| Crystal | Symmetry | System | observed | Method | Result |
|---|---|---|---|---|---|
| CdPbCu4O6 | Pmm2 | - | - | r2SCAN meta-GGA | mean atomic volume 13 Å³ per atom |
| AgBC4N4 (silver tetracyanoborate) | P-43m | +1.6% biaxial strain parallel to (001), zero out-of-plane strain | - | GAM | computed band gap E_g 4.7 eV |
| BaGa2Se2Te2 | Cccm | - | - | r2SCAN meta-GGA | mean atomic volume 33 Å³ per atom |
| Cd2Mn2SSe3 | P1 | - | - | TPSS | total magnetic moment per atom 0.0 Bohr magnetons per atom |
| MnBr2 | C2/m | - | MnBr2 (P-3m1): bulk modulus 18.7 GPa | rVV10 | bulk modulus B_0 24 GPa |
| Hg2PbTe4Zn | I-4 | - | - | r2SCAN meta-GGA | hole effective mass (harmonic mean over directions) 0.689 m_0 |
| KTlBr2 | R-3m | - | - | DFT (PBEsol) | effective mass of electrons 0.41 m_0 |
| AlNi2Ti | P4/mmm | - | - | HSE06 hybrid DFT | formation energy -0.5 eV atom⁻¹ |